Calculated properties

- monoclinic Mg<sub>4</sub>In<sub>3</sub>Ga<sub>2</sub> (space group No. 12), neutral Mg antisite on the In site (next to 4 In and 8 Mg), 36-atom cell, from the pure elements: r2SCAN E<sub>f</sub> 0.20 eV
- tetragonal ThAsS (space group No. 129), neutral As monovacancy, 24-atom cell: r2SCAN (remark: doubtful) near-Fermi-level density of states (DOS, window half-width ≈ 0.4 eV) 0.393 states/eV per atom
- cubic BaBi<sub>3</sub> (space group No. 221), Bi-site Sb, 1 in 24: OFR2 (remark: doubtful) near-Fermi-level density of states (DOS, window half-width ≈ 0.4 eV) 0.581 states/eV per atom
- CaO3, (010) film, about 9 Å thick, with S for the outermost O: HSE06 ionisation energy 6.93 eV
- monoclinic Sc<sub>3</sub>Ir<sub>2</sub>Cu (space group No. 10): SOGGA near-Fermi-level density of states (DOS, window half-width ≈ 0.4 eV) 0.533 states/eV per atom
- hexagonal YNi<sub>2</sub>Al<sub>3</sub> (space group No. 191), neutral Y monovacancy (18-fold site), 36-atom cell, from the pure elements: mBEEF (remark: doubtful: it includes the strain energy of another functional's geometry) E<sub>f</sub> 4.34 eV
- tetragonal TiNi<sub>8</sub> (space group No. 139): SevenNet-0 (machine-learned potential) ΔE<sub>f</sub> -0.23 eV atom⁻¹
- trigonal BaAl<sub>2</sub>Ti<sub>2</sub>O<sub>8</sub> (10-11) surface (space group No. 147), 4.1 Å film: r2SCAN surface energy γ 0.86 J/m2